Computed values

Compound & Symmetry & Case & Functional & Remark & Binding energy of one added Cu atom [eV] \\
\hline
Ni$_2$Pd & I4/mmm & $\mathrm{Cu_{i}}$ & r2SCAN & with one Ni atom pushed out of its site, with the framework broken & -2.71 \\